DFT results

HSE06 with spin-orbit coupling where it matters, averaged at 300 K, over all directions run on monoclinic Cu₂GaInSe₂Te₂ (C2, #5) finished: mean hole mass in HSE06 = 0.40 mₑ
HSE06 with spin-orbit coupling where it matters, averaged at 300 K, over all directions run on orthorhombic LaTe₃Y (Pnma, #62), carriers: holes finished: mean hole mass in HSE06 = 0.63 mₑ
HSE06 with spin-orbit coupling where it matters, averaged at 300 K, over all directions run on tetragonal AgCuSnTe₄Zn (I-4, #82), carriers: holes finished: mean hole mass in HSE06 = 0.42 mₑ
HSE06 with spin-orbit coupling where it matters, averaged at 300 K, over all directions run on rhombohedral AlAsSeZn (R3m, #160) finished: mean hole mass in HSE06 = 0.50 mₑ
HSE06 with spin-orbit coupling where it matters, averaged at 300 K, over all directions run on In5As3Se3 (Cm), carriers: holes finished: mean hole mass in HSE06 = 0.50 mₑ
HSE06 with spin-orbit coupling where it matters, averaged at 300 K, over all directions run on NaCl-type barium sulfide finished: mean hole mass in HSE06 = 0.95 mₑ
HSE06 with spin-orbit coupling where it matters, averaged at 300 K, over all directions run on Cu2Ga2Te3S (C2) finished: mean hole mass in HSE06 = 0.52 mₑ
HSE06 with spin-orbit coupling where it matters, averaged at 300 K, over all directions run on monoclinic Cu₂Se₂SnTe₂Zn (C2, #5), carriers: holes finished: mean hole mass in HSE06 = 0.36 mₑ
HSE06 with spin-orbit coupling where it matters, averaged at 300 K, over all directions run on monoclinic Ag₄CdGe₂S₇ (Cc, #9) finished: mean hole mass in HSE06 = 1.89 mₑ
HSE06 with spin-orbit coupling where it matters, averaged at 300 K, over all directions run on monoclinic P₂Se₆Sr₂ (P2₁/c, #14) finished: mean hole mass in HSE06 = 1.98 mₑ
HSE06 with spin-orbit coupling where it matters, averaged at 300 K, over all directions run on Cu2MgSiS4 (Pmn21) finished: mean hole mass in HSE06 = 1.09 mₑ
HSE06 with spin-orbit coupling where it matters, averaged at 300 K, over all directions run on rhombohedral Cd₃Cu₂P₁₀ (R3m, #160) finished: mean hole mass in HSE06 = 0.49 mₑ
HSE06 with spin-orbit coupling where it matters, averaged at 300 K, over all directions run on Cu2InBTe4 (I-4) finished: mean hole mass in HSE06 = 0.41 mₑ
HSE06 with spin-orbit coupling where it matters, averaged at 300 K, over all directions run on Ca4P2O (I4/mmm) finished: mean hole mass in HSE06 = 0.86 mₑ
HSE06 with spin-orbit coupling where it matters, averaged at 300 K, over all directions run on orthorhombic AsInSe (Pnma, #62) finished: mean hole mass in HSE06 = 0.59 mₑ
HSE06 with spin-orbit coupling where it matters, averaged at 300 K, over all directions run on orthorhombic BaCaSn (Pnma, #62) finished: mean hole mass in HSE06 = 0.66 mₑ